Cr5FeIr2N2 (I4/mmm) | r2SCAN (remark: doubtful: two programs disagree under PBEsol) | electronic density of states near the Fermi level (within about 0.4 eV): 0.851 states/eV per atom | largest single-site spin moment (m_max): 2.968 μB | mixing enthalpy with respect to Pm3̄m Cr₃IrN and Pm3̄m Fe₃IrN: -84.02 meV/atom
orthorhombic BaZn₂AlGe (barium zinc aluminum germanide) (Fmm2) | vdW-DF3-opt2 | electronic density of states near the Fermi level (within about 0.4 eV): 0.334 states/eV per atom
full-Heusler TiRu₂Al | PBEsol | electronic density of states near the Fermi level (within about 0.4 eV): 0.813 states/eV per atom | highest zone-center phonon frequency of the computed cell: 331.5 cm-1
monoclinic Sn₂TeS₂ (C2/m) | HSEsol | electronic density of states near the Fermi level (within about 0.4 eV): 0.384 states/eV per atom
tetragonal Rh-Cu-Au compound Rh₈CuAu (P4/m) | rMS-RPBEl | electronic density of states near the Fermi level (within about 0.4 eV): 1.292 states/eV per atom
tetragonal Nb₄Si₃GeS₄ (I4̄2m), in the Nb₄Si₃GeSe₄ lattice | r2SCAN+D3(BJ) | electronic density of states near the Fermi level (within about 0.4 eV): 0.383 states/eV per atom
trigonal In₅GaN₅As (P3m1) | HSE06 | electronic density of states near the Fermi level (within about 0.4 eV): 0.076 states/eV per atom
monoclinic Mg₂ScWO₆ (magnesium scandium tungsten oxide) (C2/m) | r2SCAN+D3(BJ)-ATM | electronic density of states near the Fermi level (within about 0.4 eV): 0.399 states/eV per atom